DFT results

r²SCAN+U+rVV10 run on Na2Mg3Fe5O10 in P-1 finished: theoretical least direct gap = 1.08 eV
DFT-HSE06 run on Sr10O(AsO4)6 in P-6 finished: theoretical least direct gap = 3.62 eV, density = 4.34 g/cm³, energy above competing phases = -4 meV/atom
DFT-HSE06 run on ZnBe3Se3S in Pmn2_1 finished: theoretical least direct gap = 4.17 eV
DFT-HSE06 run on La3CuAl2O9 in P-3c1 finished: theoretical least direct gap = 2.42 eV
DFT-HSE06 run on SrEr2Te4 in Pnma (remark: 4f levels left out) finished: theoretical least direct gap = 1.39 eV, theoretical band gap with spin-orbit coupling = 1.18 eV
DFT-HSE06 run on Ca3Gd9Al13Si7O44N4 in C2 finished: theoretical least direct gap = 4.64 eV
DFT-r2SCAN run on ordered Sc0.5Ga0.5N in Pna2_1 finished: theoretical least direct gap = 3.67 eV
r²SCANh run on CuCdGeO4 in P4_122 finished: theoretical least direct gap = 2.15 eV, density = 6.52 g/cm³, energy above competing phases = 52 meV/atom